| crystal | symmetry | method | bulk modulus [GPa] |
|---|---|---|---|
| Al4AsP3 | P-43m | DFT (PBEsol) | 83 |
| TaMoN2 | P63/mmc | PET-OMat-S (machine-learned potential) | 356 |
| MgSb2 | P21/m | PET-OMat-S (machine-learned potential) | 33 |
| AgAlCl4 (silver tetrachloroaluminate) | C2/m | PBE+D3(BJ) | 21 |
| TaNbAs2 | Imm2 | DFT (PBEsol) | 185 |
| YCo2Au2As2 | Pm | PET-OMat-S (machine-learned potential) | 99 |
| InScZnO4 | R3m | DFT (PBEsol) | 156 |
| Cd2Zn3S4Se | R3m | DFT (PBE) | 59 |
| Pt2NiTe3 | C2/m | MACE-MPA-0 (machine-learned potential) | 48 |
| InGa2Al3P6 | P31m | PET-MAD-S 1.6 (machine-learned potential) | 78 |
| In3Al2P5 | R3m | PET-MAD-S 1.6 (machine-learned potential) | 71 |
| Cd2AsCl | R3m | PET-OMat-S (machine-learned potential) | 24 |